compound  symmetry  system  functional  remark  result
Zn4S3Te  Amm2  Bi substituting for Te, 1 in 4  DFT-PBEsol  doubtful  net spin moment of the cell 0.259 μB; largest spin moment on one atom 0.049 μB
wurtzite MgS  P63mc  (11-20) surface, 14.1 Å film  DFT (LDA)  -  electron affinity 3.54 eV
La2FeCoCGe2 (010)  Cm, monoclinic  film thickness 6.0 Å  DFT-PBEsol  -  surface energy 1.74 J/m2
Pt  I4/mmm  (110) surface, 21.3 Å film  DFT-PBEsol  -  density of states within about 0.2 eV of the Fermi level 1.166 states/eV per atom
BaCaCdPAs (110)  Cmc2_1, orthorhombic  film thickness 12.7 Å  DFT-r2SCAN  -  mean distance to the nearest neighbour 2.768 Å; distance between the film's outermost nuclei 11.90 Å; shortest distance between two atoms 2.533 Å
strontium fluorotitanate (11-20)  R-3m, rhombohedral  film thickness 3.6 Å  HISS  doubtful: it includes the strain energy of another functional's geometry  surface energy 0.19 J/m2
MgCuZn2Se4 (100)  I-42m, tetragonal  film thickness 14.0 Å  PET-OMat-S (machine-learned potential)  -  surface energy 0.40 J/m2
SrCaZn2Sn2 (11-20)  P3m1, trigonal  film thickness 4.7 Å  DFT-PBEsol  -  calculated smallest direct gap 0.243 eV
ordered Ga0.5Al0.5O  R-3m, rhombohedral  oxygen-site nitrogen, 1 of 14 replaced  SevenNet-l3i5+D3(BJ) (machine-learned potential)  -  substitution energy 3.53 eV
In4Sb3Se  I-42m  Bi substituting for Sb (site 2 of 2), 1 in 12  DFT-r2SCAN  -  substitution energy 0.30 eV
SnGe3S2Se2 (11-20)  R3m, rhombohedral  film thickness 3.9 Å  HSEsol  -  calculated band gap 1.61 eV
Pt3NiAl5  P3m1, trigonal  -  DFT-r2SCAN  -  lattice constant a 4.147 Å; lattice constant c 10.10 Å; density 8.603 g/cm³; mean distance to the nearest neighbour 2.510 Å; shortest distance between two atoms 2.477 Å
neodymium dioxide (010)  C2/m, monoclinic  film thickness 8.0 Å  DFT-r2SCAN  -  surface energy 1.02 J/m2
TaW4Mo  P21/m  (001) surface, 15.5 Å film  DFT (LDA)  doubtful: it includes the strain energy of another functional's geometry  surface energy 3.58 J/m2
ordered InSe0.75S0.25  -  selenium-site arsenic (site 3 of 3) in a sheet, 1 of 12 replaced  DFT (LDA)  doubtful  ionization energy 5.83 eV
Si4C3Ge  Pmm2, orthorhombic  carbon-site nitrogen (site 2 of 2), 1 of 12 replaced  SevenNet-0 (machine-learned potential)  -  substitution energy -1.01 eV
TaCo4Al3 (100)  I4/mmm, tetragonal  film thickness 10.2 Å  DFT-r2SCAN  -  density of states within about 0.2 eV of the Fermi level 0.415 states/eV per atom; spin polarisation near the Fermi level 23.10 %; largest spin moment on one atom 1.128 μB
Ca2GeS4 (001)  Fddd, orthorhombic  film thickness 7.5 Å  DFT-HSE06  -  electron affinity 3.42 eV
arsenopyrite-type rhodium diantimonide (001)  -  film thickness 9.0 Å  DFT-HSE06  doubtful: it includes the strain energy of another functional's geometry  surface energy 1.01 J/m2
CaAg2GeF8 (010)  Cmmm, orthorhombic  film thickness 7.6 Å  HISS  -  ionization energy 8.40 eV
Hf4Bi2SbAs  P-3m1, trigonal  -  BEEF-vdW  -  density of states within about 0.4 eV of the Fermi level 0.344 states/eV per atom
Ca3Sb2S4Te2  C2/m, monoclinic  neutral tellurium antisite on the calcium site (site 2 of 2), periodic cell with 33 atoms  LC-ωPBE  -  calculated widest gap near the Fermi level 5.336 eV; calculated gap between filled and empty levels 5.336 eV
titanium aluminium carbide 312  P6_3/mmc, hexagonal  -  optPBE-vdW  -  density of states within about 0.4 eV of the Fermi level 0.340 states/eV per atom
UIr3B2  P6/mmm  Fe substituting for Ir, 1 in 18  DFT-r2SCAN  -  density of states within about 0.4 eV of the Fermi level 0.621 states/eV per atom; spin polarisation near the Fermi level 51.95 %; net spin moment of the cell 13.29 μB; largest spin moment on one atom 2.227 μB